{"formula": "Hf5NbPd2", "sg": "I4/mmm", "xc": "SevenNet-l3i5 (machine-learned potential)", "modulus of rigidity (Hill average) [GPa]": 24.21, "Young's modulus (Voigt–Reuss–Hill average) [GPa]": 68.58, "highest Γ-point phonon frequency of the simulation cell [cm-1]": 163.4, "Poisson's ratio (Voigt–Reuss–Hill average)": 0.417, "vL (polycrystal) [km/s]": 3.655, "polycrystalline shear wave velocity [km/s]": 1.382}
{"formula": "La4Zr", "sg": "R-3m", "case": "external pressure of 2 GPa", "xc": "optB88-vdW", "volume [Å3/atom]": 32}